First-principles data

Compound; Symmetry; System; Method; Remark; Result; measured
PtCaRa2O6; Fm-3m; Cl substitutional on O (ClO), 1 of 24 replaced; r2SCAN+SOC; -; electronic density of states near the Fermi level (within about 0.4 eV) 0.558 states/eV per atom; -
LaMgSi2(110) slab; I4_1/amd; 4.5 Å slab; vdW-DF; -; electronic density of states near the Fermi level (within about 0.2 eV) 0.515 states/eV per atom; -
SnIn3(111) slab; Pm-3m; 10.8 Å slab; LDA (VWN); -; calculated energy band gap 0.00 eV; bulk SnIn3 (I4/mmm): band gap = 0 eV (a metal, no gap)
Rh2Cr(10-10) slab; P6_3/mmc; 6.9 Å slab; GAM; doubtful; work function Φ 4.35 eV; -
Sr3YRhO6; R-3c; -; LDA; -; "calculated largest gap near EF 2.114 eV; calculated HOMO-LUMO energy gap ΔEHL 2.114 eV"; -
AlZn2PdPt2Ti3(010) slab; Amm2; 12.8 Å slab; LDA; doubtful: it includes the strain energy of another functional's geometry; specific surface energy 2.77 J/m²; -
Zr3Ba2O8(110) slab; C2/m; 11.5 Å slab; MACE-MPA-0+D3(BJ) (machine-learned potential); -; specific surface energy 0.94 J/m²; -
CuAl7; P1; -; TM; -; electronic density of states near the Fermi level (within about 0.4 eV) 0.356 states/eV per atom; -
AlSc3O6; Cmc2_1; Cl substitutional on O (ClO) (site 2 of 4), 1 of 24 replaced; r2SCAN; -; "calculated largest gap near EF 4.392 eV; calculated HOMO-LUMO energy gap ΔEHL 0.118 eV"; -
wurtzite-stannite Cu2CdGeS4; Pmn21; Bi substituting for Cd, 1 in 4; r2SCAN; -; ΔE_sub 2.33 eV; -
CaZrO3 (calcium zirconate); R-3; (10-11) slab, 9.2 Å slab; LAK; -; electron affinity 1.40 eV; -
Hf2Te3Se; Pm; -; r2SCAN+D3(BJ); -; mean atomic volume 29.8 Å3/atom; -